SiCl2N(CH3)2 on Si-terminated Mo3Si(110) / rev-vdW-DF2 / longest Si–Cl bond in the adsorbed species 2.20 Å
SiCl2N(C(CH3)(NCH(CH3)2))(CH(CH3)2) adsorbed on the (110) surface of CoSi2 terminated by both Co and Si / rev-vdW-DF2 / longest Si–Cl bond in the adsorbed species 2.13 Å
cyclo[C(CH3)(SiCl2)CHCHCHCH] adsorbed on Si-terminated ZrSi2(021) (axes c < a < b) / rev-vdW-DF2 / longest Si–Cl bond in the adsorbed species 2.15 Å